Calculated properties

compound, symmetry, method, result, lab value
Sc8ZrSi2N6, R-3, DFT-r2SCAN, density ρ 3.99 g/cc; cohesive energy E_c 6.10 eV/atom; D(E_F) 0.335 per eV per atom, -
Ni3Ge4, C2/m, DFT-r2SCAN, density ρ 7.88 g/cc; formation energy with respect to competing phases 35 meV/atom; cohesive energy E_c 4.39 eV/atom; D(E_F) 0.41 per eV per atom, -
Nowotny–Juza LiZnN, -, r2SCAN+rVV10, density ρ 5.03 g/cc; formation energy with respect to competing phases -100 meV/atom; cohesive energy E_c 3.12 eV/atom, density = 4.61 g/cm³ (antifluorite type)
ScGe3, No. 63, DFT (LDA), density ρ 6.26 g/cc; formation energy with respect to competing phases 13 meV/atom; D(E_F) 0.33 per eV per atom, -
Y27CuB53, P-6m2, DFT-r2SCAN, density ρ 5.08 g/cc; formation energy with respect to competing phases 20 meV/atom; cohesive energy E_c 6.08 eV/atom; D(E_F) 0.32 per eV per atom, -
C6N16, No. 176, r2SCAN+rVV10, density ρ 1.87 g/cc; formation energy with respect to competing phases 408 meV/atom; cohesive energy E_c 5.22 eV/atom, -
InGaAsP, R3m, r2SCAN+rVV10, density ρ 5.02 g/cc; formation energy with respect to competing phases 88 meV/atom; cohesive energy E_c 3.42 eV/atom, -
Mg4CdTe5, No. 82, r2SCAN+rVV10, density ρ 4.19 g/cc; formation energy with respect to competing phases 2 meV/atom; cohesive energy E_c 3.04 eV/atom, -